[a mean-field microkinetic model on RPBE//rev-vdW-DF2 (worse than guessing on published processes)] thermal ALD of Ni2Al3 on Al-terminated Ni2Al3(10-11) from Ni(CH2CHCH2)Cp, then Al(N(CH3)2)3, then H2, doses: 10 Pa for 2 s then 100 Pa for 10 s then 100 Pa for 10 s, with 5 s purges (remark: this model missed its lab check; growth from the precursor alone may be false; the model has no sink for the precursor's carbon, so any that stays limits growth; no growth of Ni2Al3, with solid C favoured; that may be false, as this functional puts deposition too far uphill; not yet steady): net Al gain per ALD cycle at a substrate temperature of 400 °C = -0.014 atoms/nm², net Ni gain per ALD cycle at a substrate temperature of 400 °C = 0.019 atoms/nm²
[a mean-field microkinetic model on r2SCAN+rVV10//rev-vdW-DF2 (worse than guessing on published processes)] three-step thermal ALD of NiAl on the Al/Ni-terminated (110) surface of NiAl with Ni(acac)2, AlCl3 and H2 pulsed in that order, doses: 10 Pa for 2 s then 100 Pa for 10 s then 100 Pa for 10 s, with 5 s purges, acac: acetylacetonate (remark: this model missed its lab check; the model has no sink for the precursor's carbon, so any that stays limits growth; saturation is unsure, as dense layers rebuild the surface; no growth of NiAl, with solid Al2O3 favoured; that may be false, as this functional puts deposition too far uphill): net Al gain per ALD cycle at a substrate temperature of 200 °C = 0.011 atoms/nm²